compound	system	method	remark	result
amorphous SiO2 of low density	one NH3 molecule, at one cell's bottleneck, in a ring of 9 Si and 9 O atoms, centred 2.26 Å from the nearest atom of the undisturbed glass, closest contact H to O 2.16 Å	transition-state theory on r2SCAN+rVV10	not checked against measurements; the glass is a bond-switching model; may hold only below about 10^2 Pa; a lower path may be missing; uncertain by an order of magnitude or more; a real film may be far more permeable	log₁₀[P/(mol m⁻¹ s⁻¹ Pa⁻¹)] (that cell, dilute gas, 25 °C) -19.7
amorphous Si$_{36}$N$_{22}$C$_{28}$H$_{54}$ (SiCN:H, [H] = 39 at.%)	one HF molecule	transition-state theory on rev-vdW-DF2 on r2SCAN+rVV10 geometries	not checked against measurements; the glass is a bond-switching model; for the intact gas, which may also react with the glass; uncertain by an order of magnitude or more; a real film may be far more permeable; in some cells a lower path may be missing, or the barrier is only a lower bound for its path, or the top is approximate, as no saddle converged, or what the saddle joins is unconfirmed	common logarithm of the infinite-dilution permeability in mol m⁻¹ s⁻¹ Pa⁻¹ at T = 200 °C (median of 5 supercells) -13.3; common logarithm of the infinite-dilution permeability in mol m⁻¹ s⁻¹ Pa⁻¹ at T = 400 °C (median of 5 supercells) -13.4
hydrogenated a-C containing 36 atom % H (C$_{96}$H$_{54}$ supercell)	one HF molecule	transition-state theory on r2SCAN+rVV10	not checked against measurements; the glass is a bond-switching model; may hold only below about 10^2 Pa; uncertain by an order of magnitude or more; a real film may be far more permeable	common logarithm of the infinite-dilution permeability in mol m⁻¹ s⁻¹ Pa⁻¹ at T = 25 °C (median of 5 supercells) -26.3
organosilicate glass (SiCOH) with 25% of its bridges as Si-CH$_2$-Si (Si$_{32}$C$_{16}$O$_{48}$H$_{32}$ model)	one Ar atom	transition-state theory on rev-vdW-DF2 on r2SCAN+rVV10 geometries	not checked against measurements; the glass is a bond-switching model; may hold only below about 10^5 Pa; uncertain by an order of magnitude or more; a real film may be far more permeable	common logarithm of the infinite-dilution permeability in mol m⁻¹ s⁻¹ Pa⁻¹ at T = 25 °C (median of 5 supercells) -27.6
amorphous Si4O5N2	one triplet O2 molecule, at one cell's bottleneck, in a ring of 7 Si, 3 N and 4 O atoms, centred 2.1 Å from the nearest atom of the undisturbed glass, closest contact O to O 2.40 Å	transition-state theory on r2SCAN+rVV10	not checked against measurements; a learned potential made the glass; the search can miss sites where the gas takes an electron or reacts; uncertain by an order of magnitude or more; a real film may be far more permeable	log₁₀[P/(mol m⁻¹ s⁻¹ Pa⁻¹)] (that cell, dilute gas, 25 °C) -44.8; log₁₀[P/(mol m⁻¹ s⁻¹ Pa⁻¹)] (that cell, dilute gas, 200 °C) -34.1; log₁₀[P/(mol m⁻¹ s⁻¹ Pa⁻¹)] (that cell, dilute gas, 400 °C) -28.6; log₁₀[P/(mol m⁻¹ s⁻¹ Pa⁻¹)] (that cell, dilute gas, 900 °C) -22.9
OSG (SiCOH) with one methyl group per three Si atoms (modeled as Si$_{30}$C$_{10}$O$_{55}$H$_{30}$)	one Xe atom	transition-state theory on r2SCAN+rVV10	not checked against measurements; the glass is a bond-switching model; uncertain by an order of magnitude or more; a real film may be far more permeable; in some cells the top is approximate, as no saddle converged	common logarithm of the infinite-dilution permeability in mol m⁻¹ s⁻¹ Pa⁻¹ at T = 25 °C (median of 5 supercells) -29.4; common logarithm of the infinite-dilution permeability in mol m⁻¹ s⁻¹ Pa⁻¹ at T = 200 °C (median of 5 supercells) -23.8; common logarithm of the infinite-dilution permeability in mol m⁻¹ s⁻¹ Pa⁻¹ at T = 400 °C (median of 5 supercells) -20.9
amorphous Si$_{42}$C$_{10}$O$_{64}$ cell representing H-free SiOC with 9 at.% C	one CH4 molecule, at one cell's bottleneck, in a ring of 7 Si and 7 O atoms, centred 2.31 Å from the nearest atom of the undisturbed glass, closest contact H to O 2.12 Å	transition-state theory on r2SCAN+rVV10	not checked against measurements; the glass is a bond-switching model; may hold only below about 10^5 Pa; uncertain by an order of magnitude or more; a real film may be far more permeable	log₁₀[P/(mol m⁻¹ s⁻¹ Pa⁻¹)] (that cell, dilute gas, 25 °C) -40.9
porous OSG (SiCOH) with CH3/Si = 2/3 (Si$_{27}$C$_{18}$O$_{45}$H$_{54}$ cell)	one H2 molecule, at one cell's bottleneck, centred 2.56 Å from the nearest atom of the undisturbed glass, closest contact H to H 2.64 Å	transition-state theory on r2SCAN+rVV10	not checked against measurements; the glass is a bond-switching model; may be far too high, as there is hardly a barrier; uncertain by an order of magnitude or more; a real film may be far more permeable	log₁₀[P/(mol m⁻¹ s⁻¹ Pa⁻¹)] (that cell, dilute gas, 25 °C) -11.4; log₁₀[P/(mol m⁻¹ s⁻¹ Pa⁻¹)] (that cell, dilute gas, 200 °C) -11.4; log₁₀[P/(mol m⁻¹ s⁻¹ Pa⁻¹)] (that cell, dilute gas, 400 °C) -11.3
Al$_2$O$_3$ (amorphous)	one N2 molecule, at one cell's bottleneck, in a ring of 5 Al and 5 O atoms, centred 1.66 Å from the nearest atom of the undisturbed glass, closest contact N to Al 2.02 Å	transition-state theory on r2SCAN+rVV10	not checked against measurements; a learned potential made the glass; bonds of the glass change; for the intact gas, which may also react with the glass; the gas is partly an ion, which semilocal DFT favours; a lower path may be missing; uncertain by an order of magnitude or more; a real film may be far more permeable	log₁₀[P/(mol m⁻¹ s⁻¹ Pa⁻¹)] (that cell, dilute gas, 25 °C) -102.5; log₁₀[P/(mol m⁻¹ s⁻¹ Pa⁻¹)] (that cell, dilute gas, 200 °C) -70.6; log₁₀[P/(mol m⁻¹ s⁻¹ Pa⁻¹)] (that cell, dilute gas, 400 °C) -54.4
amorphous SiO$_2$ network averaging 1/6 OH group per Si atom (model stoichiometry Si$_{36}$O$_{75}$H$_6$)	one HCl molecule, at one cell's bottleneck, centred 2.42 Å from the nearest atom of the undisturbed glass, closest contact H to O 2.29 Å	transition-state theory on r2SCAN+rVV10	not checked against measurements; the glass is a bond-switching model; may hold only below about 10^5 Pa; a lower path may be missing; uncertain by an order of magnitude or more; a real film may be far more permeable	log₁₀[P/(mol m⁻¹ s⁻¹ Pa⁻¹)] (that cell, dilute gas, 25 °C) -20.8
amorphous Si$_{46}$N$_{32}$C$_{26}$H$_{28}$ (SiCN:H, [H] = 21 at.%)	one H2O molecule, at one cell's bottleneck, in a ring of 4 Si, 3 C and 1 N atoms, centred 1.4 Å from the nearest atom of the undisturbed glass, closest contact H to C 1.51 Å	transition-state theory on r2SCAN+rVV10	not checked against measurements; the glass is a bond-switching model; may hold only below about 10^1 Pa; for the intact gas, which may also react with the glass; a lower path may be missing; uncertain by an order of magnitude or more; a real film may be far more permeable	log₁₀[P/(mol m⁻¹ s⁻¹ Pa⁻¹)] (that cell, dilute gas, 25 °C) -107.9
amorphous sp²-bonded BN	one H2 molecule	transition-state theory on r2SCAN+rVV10	not checked against measurements; the glass is a bond-switching model; for the intact gas, which may also react with the glass; uncertain by an order of magnitude or more; a real film may be far more permeable; in some cells the gas reacts beyond the saddle	common logarithm of the infinite-dilution permeability in mol m⁻¹ s⁻¹ Pa⁻¹ at T = 25 °C (median of 5 supercells) -38.1; common logarithm of the infinite-dilution permeability in mol m⁻¹ s⁻¹ Pa⁻¹ at T = 200 °C (median of 5 supercells) -29.0; common logarithm of the infinite-dilution permeability in mol m⁻¹ s⁻¹ Pa⁻¹ at T = 400 °C (median of 5 supercells) -24.3
amorphous SiOCN network in which 11% of the atoms are hydrogen (simulation cell Si$_{40}$O$_{40}$N$_{18}$C$_{10}$H$_{14}$)	one H2O molecule	transition-state theory on PBE0-D3(BJ) on r2SCAN+rVV10 geometries	not checked against measurements; the glass is a bond-switching model; may hold only below about 10^1 Pa; for the intact gas, which may also react with the glass; uncertain by an order of magnitude or more; a real film may be far more permeable; in some cells the top is approximate, as no saddle converged	common logarithm of the infinite-dilution permeability in mol m⁻¹ s⁻¹ Pa⁻¹ at T = 25 °C (median of 5 supercells) -18.0
amorphous carbon-doped silicon oxide (SiCOH) with a methyl/Si molar ratio of unity (represented by Si$_{22}$C$_{22}$O$_{33}$H$_{66}$)	one H2 molecule	transition-state theory on r2SCAN on r2SCAN+rVV10 geometries	not checked against measurements; the glass is a bond-switching model; uncertain by an order of magnitude or more; a real film may be far more permeable	common logarithm of the infinite-dilution permeability in mol m⁻¹ s⁻¹ Pa⁻¹ at T = 25 °C (median of 5 supercells) -17.2; common logarithm of the infinite-dilution permeability in mol m⁻¹ s⁻¹ Pa⁻¹ at T = 200 °C (median of 5 supercells) -15.4; common logarithm of the infinite-dilution permeability in mol m⁻¹ s⁻¹ Pa⁻¹ at T = 400 °C (median of 5 supercells) -14.5
hydrogenated amorphous Si network (H$_{12}$Si$_{108}$) in which 10% of the atoms are H	one N2 molecule	transition-state theory on rev-vdW-DF2 on r2SCAN+rVV10 geometries	not checked against measurements; a learned potential made the glass; for the intact gas, which may also react with the glass; may be too low, as a cell with no path isn't counted; uncertain by an order of magnitude or more; a real film may be far more permeable; in some cells the gas is partly an ion, which semilocal DFT favours	common logarithm of the infinite-dilution permeability in mol m⁻¹ s⁻¹ Pa⁻¹ at T = 25 °C (median of 3 supercells) -56.5; common logarithm of the infinite-dilution permeability in mol m⁻¹ s⁻¹ Pa⁻¹ at T = 200 °C (median of 3 supercells) -41.3; common logarithm of the infinite-dilution permeability in mol m⁻¹ s⁻¹ Pa⁻¹ at T = 400 °C (median of 3 supercells) -33.6